Simulation summary

formula; system; functional; result
TS1 for Ga–Sb cleavage by H3PO4 in the GaSb cluster model Ga(OH)2(H2O)-SbH2 in aqueous solution; "3 further explicit waters, etchant at 1 mol/L, a path on which the metal first binds the new group; at this point: Ga-O forms"; ωB97M-V/SMD//B3LYP-D4; "WBI(Ga–Sb_leaving) 1.04; intrinsic atomic orbital partial charge on the central gallium atom 0.94 e; IAO-derived partial atomic charge on the Sb being displaced 0.21 e; Wiberg bond order of the Ga–O bond being formed 0.17"
Ga(OH)2(H2O)–SbH2 molecule in water; before any attack on the bond shown by the dash; ωB97M-V/SMD//B3LYP-D4; "WBI(Ga–Sb_leaving) 0.97; intrinsic atomic orbital partial charge on the central gallium atom 1.00 e; IAO-derived partial atomic charge on the Sb being displaced 0.12 e; HOMO eigenvalue -8.536 eV; E_LUMO (possibly a diffuse state) 0.557 eV"
the first transition state in the aqueous cleavage of the Ga-Sb bond of GaCl2(H2O)-SbH2 (a cluster model of GaSb) by HF; "3 further explicit waters, etchant at 1 mol/L, a path on which the metal first binds the new group; at this point: Ga-F forms and H transfer"; ωB97M-V/SMD//B3LYP-D4; "WBI(Ga–Sb_leaving) 0.97; intrinsic atomic orbital partial charge on the central gallium atom 0.65 e; IAO-derived partial atomic charge on the Sb being displaced 0.17 e; Wiberg bond order of the Ga–F bond being formed 0.25"